Simulation summary

When t-phase (P42/nmc) Hf₀.₅Zr₀.₅O₂ with Si dopants on 3.12% of cation sites and non-charge-compensating vacancies on 1.56% of O sites (stress-free, one quasi-random Zr16Hf15SiO63 cell) is calculated with LDA (remark: not checked against measurements), the mean optical dielectric constant is 5.59. When tetragonal (P42/nmc) ZrO₂ co-doped with Al on 12.5% and Ge on 6.25% of the cation sites, with compensating vacancies on 3.12% of the O sites (stress-free, one quasi-random Zr26Al4Ge2O62 cell) is calculated with GGA-PBEsol (remark: not checked against measurements; the tetragonal cell is distorted, and is tetragonal only on average), the mean optical dielectric constant is 5.16. When (La, Ta) co-doped monoclinic Hf₀.₅Zr₀.₅O₂ (P21/c) with 3.12% La and 3.12% Ta on the cation sites (stress-free, one quasi-random Hf15Zr15LaTaO64 cell) is calculated with LDA (remark: not checked against measurements), the mean optical dielectric constant is 5.18. We ran r²SCAN on Bi-doped monoclinic Hf₀.₅Zr₀.₅O₂ (P21/c) with Bi on 12.5% of cation sites and charge-compensating vacancies on 3.12% of O sites (stress-free, one quasi-random Hf14Zr14Bi4O62 cell) (remark: not checked against measurements) and found that its mean optical dielectric constant is 4.83.